First-principles data

Crystal & Space group & System & Functional & Result \\
\hline
Bi$_{2}$Sc$_{4}$O & I4/mmm & - & r2SCAN+rVV10 & ρ$_{calc}$ 6.99 g/cm3; E$_{coh}$ per atom 4.93 eV per atom; density of states at the Fermi level 0.51 per eV per atom \\
Y$_{3}$Si$_{2}$(11$\bar{2}$6) & R$\bar{3}$ & - & DFT-r2SCAN & γ$_{surf}$ 1.20 J m-2 \\
Hf$_{2}$Sc$_{2}$CuN$_{5}$ & R$\bar{3}$m & - & DFT-r2SCAN & magnetization M 0.00 μB/atom \\
Ni$_{2}$KP$_{4}$(101) & I4/mmm & ISPIN = 1 & DFT-PBEsol & γ$_{surf}$ 0.72 J m-2 \\
Sn$_{2}$BiLa$_{12}$KO$_{24}$ & R3 & - & DFT-r2SCAN & volume 17.9 A^3/atom \\
LiBS$_{2}$ & I$\bar{4}$2d & - & DFT-HSE06 & volume 14.6 A^3/atom \\
L12 Pd$_{3}$Fe(221) & Pm$\bar{3}$m & - & DFT-r2SCAN & γ$_{surf}$ 1.80 J m-2 \\
Ti$_{2}$Na$_{2}$O$_{5}$ & C2/m & - & DFT-HSE06 & volume 13.7 A^3/atom \\